| Crystal | System | Functional | Remark | Result |
|---|---|---|---|---|
| a free-standing (001) film of 6 cation layers cut from polar orthorhombic (Pca21) Hf0.5Zr0.5O2 | polar axis c, Hf and Zr in alternate planes, with 2 × (O replaced by NH) on each face per 26 Å² cell, faces named by its polarization as cut | r²SCAN+rVV10 | not checked against measurements; the film left that phase as it relaxed, and what it became depends on the search | mean d(M–O_3c) at the P⁺ surface 2.07 Å; average Bader charge on O atoms bonded to 3 cations at the positively polarized surface -1.29 e |
| freestanding (001)-oriented ZrO$_2$ thin film 4 cation layers thick, cut from the ferroelectric orthorhombic Pca2_1 phase | polar axis c, with 2 H2O taken up on each face per 27 Å² cell, faces named by its polarization as cut | r²SCAN+rVV10 | not checked against measurements; the film left that phase as it relaxed, and what it became depends on the search | mean d(M–O_3c) at the P⁺ surface 2.10 Å; average Bader charge on O atoms bonded to 3 cations at the positively polarized surface -1.31 e; average cation–OH bond length for 2-fold coordinated OH on the positive polar surface 2.21 Å; mean net charge from Bader analysis of OH with 2 cation neighbours on the polarisation's positive face -0.70 e |
| a free-standing (101) film of 8 cation layers cut from tetragonal (P42/nmc) HfO2 | indexed on a 3.6 × 3.6 × 5.2 Å cell, with 4 × (O replaced by 2 F) on each face per 45 Å² cell | r²SCAN+rVV10 | not checked against measurements; it may have no barrier to the lower form; only metastable | mean d(M–O_3c) on the lower-E$_{vac}$ face 2.10 Å; average QTAIM atomic charge of O coordinated to 3 cations at the surface with the lower vacuum level -1.28 e; mean d(M–O_4c) on the lower-E$_{vac}$ face 2.22 Å; average QTAIM atomic charge of O coordinated to 4 cations at the surface with the lower vacuum level -1.33 e |
| a free-standing (100) film of 6 cation layers cut from θ (C2/m) Al2O3 | indexed on a 11.8 × 2.9 × 5.6 Å cell, 2×1 cell, with 5 H2O taken up on each face per 33 Å² cell | r²SCAN+rVV10 | not checked against measurements; some molecules are loosely bound and turn easily; sensitive to the arrangement of H | mean d(M–O_3c) on the lower-E$_{vac}$ face 1.88 Å; average QTAIM atomic charge of O coordinated to 3 cations at the surface with the lower vacuum level -1.65 e; mean Bader charge of H2O bound to no cations (at the face with the lower vacuum level) 0.00 e; average bond length of H$_2$O bonded to 1 cation on the surface with the lower vacuum level 2.07 Å; atoms-in-molecules (AIM) charge averaged over H$_2$O species bonded to 1 cation on the face with the lower-lying vacuum level -0.03 e |
| a free-standing (0001) film of 6 cation layers cut from α (corundum, R-3c) Ga2O3 | indexed on a 5.0 × 5.0 × 13.4 Å cell, bare | r²SCAN+rVV10 | not checked against measurements | mean bond distance from surface O to its 3 nearest-neighbor cations 1.89 Å; mean net Bader charge of surface O coordinated to 3 metal atoms -1.26 e |
| a free-standing (111) film of 4 cation layers cut from cubic (fluorite, Fm-3m) CeO2 | bare | r²SCAN+rVV10 | not checked against measurements | mean bond distance from surface O to its 3 nearest-neighbor cations 2.34 Å; mean net Bader charge of surface O coordinated to 3 metal atoms -1.19 e; mean bond distance from surface O to its 4 nearest-neighbor cations 2.34 Å; mean net Bader charge of surface O coordinated to 4 metal atoms -1.18 e |